Calculated properties

Ru_6/SiO₂(101) (α-cristobalite, 4.9 NH₂ nm⁻²), lowest-lying isomer found, unreacted with the support | r2SCAN+rVV10 (remark: this method missed its lab check; may include a change of the surface itself; rests on an intact structure that is metastable against reacting with the surface; the surface is metastable, as it has a lower form) | splitting energy into 4-atom + 2-atom adsorbed clusters: 4.40 eV